DFT results

m-ZrO2, uniaxial strain ε = -0.75% along [010] by DFT-r2SCAN (remark: doubtful) => hole mass (harmonic mean over directions) 2.552 m_e